We ran HSE06 (partly with r²SCAN force constants) + T-matrix and Boltzmann transport on Li at the In position in bixbyite In2O3 (In site of C2 symmetry, charge state +1, 1 unpaired electrons, carrier scattering excluded) (remark: the same calculation in r2SCAN missed its lab check on dopants that give free carriers; the defect's scattering is probably a little low; leaves out scattering by the defect's spin or reorientation; rough, as an atom is too loosely held to be harmonic) and found that its critical defect concentration for a 10% drop in κL at 300 K is 3.5e+19 cm^-3 and its critical defect concentration for a 50% drop in κL at 300 K is 6.1e+20 cm^-3.

We ran r²SCAN + T-matrix and Boltzmann transport on Pb at the Zn position in ZnO (uncharged defects, mean over crystal directions) (remark: this method missed its lab check) and found that its critical defect concentration for a 10% drop in κL at 300 K is 4.9e+18 cm^-3 and its critical defect concentration for a 50% drop in κL at 300 K is 1.1e+20 cm^-3.

When Bi on Ga's site in β-Ga2O3 (C2/m) (octahedral Ga site, neutral, averaged over directions) is calculated with HSE06 (partly with r²SCAN force constants) + T-matrix and Boltzmann transport (remark: the same calculation in r2SCAN missed its lab check), the critical defect concentration for a 10% drop in κL at 300 K is 1.5e+19 cm^-3 and the critical defect concentration for a 50% drop in κL at 300 K is 3e+20 cm^-3.

When Ta at a substitutional site in Ge (charge state +1, Ta relaxed off-center, resembling an interstitial–vacancy pair, free-carrier scattering neglected) is calculated with PBEsol (partly with r²SCAN force constants) + T-matrix and Boltzmann transport (remark: the same calculation in r2SCAN missed its lab check on dopants that give free carriers; from a small supercell, whose images affect the defect strongly; the host's gap nearly or wholly closes in this functional; the force constants are rough; sensitive to a small gap between the defect's levels), the critical defect concentration for a 10% drop in κL at 300 K is 3.2e+18 cm^-3 and the critical defect concentration for a 50% drop in κL at 300 K is 5.1e+19 cm^-3.

When Ir at the Zn position in ZnInGaO4 (R3m, No. 160) (orientationally averaged, ordered configuration, +3 charge state, without scattering by free carriers) is calculated with PBEsol (partly with r²SCAN force constants) + T-matrix and Boltzmann transport (remark: the same calculation in r2SCAN missed its lab check on dopants that give free carriers; the defect's scattering is probably a little low; the real, disordered material conducts heat much less well), the critical defect concentration for a 10% drop in κL at 300 K is 1.5e+19 cm^-3 and the critical defect concentration for a 50% drop in κL at 300 K is 3.2e+20 cm^-3.

We ran PBEsol (partly with r²SCAN force constants) + T-matrix and Boltzmann transport on Mn at the In position in InAs (-1 charge state with 5 unpaired e⁻, excluding scattering by free carriers) (remark: the same calculation in r2SCAN missed its lab check on dopants that give free carriers; the defect's scattering is probably a little low; leaves out scattering by the defect's spin or reorientation; the change in the bonds probably reaches beyond the atoms calculated; the host's gap nearly or wholly closes in this functional) and found that its critical defect concentration for a 10% drop in κL at 300 K is 2.3e+19 cm^-3 and its critical defect concentration for a 50% drop in κL at 300 K is 4e+20 cm^-3.

We ran PBEsol (partly with r²SCAN force constants) + T-matrix and Boltzmann transport on an O interstitial in InN (spin-1/2 defect with q = +1, phonon-electron scattering omitted, mean over crystal directions) (remark: the same calculation in r2SCAN missed its lab check on dopants that give free carriers; the defect's scattering is probably a little low; leaves out scattering by the defect's spin or reorientation; from a small supercell, whose images affect the defect strongly; the host's gap nearly or wholly closes in this functional; rough, as an atom is too loosely held to be harmonic) and found that its critical defect concentration for a 10% drop in κL at 300 K is 5.1e+18 cm^-3 and its critical defect concentration for a 50% drop in κL at 300 K is 7.1e+19 cm^-3.

When tellurium vacancies in ZnTe (defect charge +2, carrier-phonon scattering not included) is calculated with r²SCAN + T-matrix and Boltzmann transport (remark: this method missed its lab check on dopants that give free carriers; the defect's scattering is probably a little low; a lower structure may have been missed; this charge state may not be the stable one), the critical defect concentration for a 10% drop in κL at 300 K is 3.6e+18 cm^-3 and the critical defect concentration for a 50% drop in κL at 300 K is 4.6e+19 cm^-3.

We ran PBEsol (partly with r²SCAN force constants) + T-matrix and Boltzmann transport on Ni at the Ga position in GaAs (charge q = 0, 2S = 3) (remark: the same calculation in r2SCAN missed its lab check; leaves out scattering by the defect's spin or reorientation; from a small supercell, whose images affect the defect strongly; sensitive to a small gap between the defect's levels) and found that its critical defect concentration for a 10% drop in κL at 300 K is 4.1e+19 cm^-3 and its critical defect concentration for a 50% drop in κL at 300 K is 6.3e+20 cm^-3.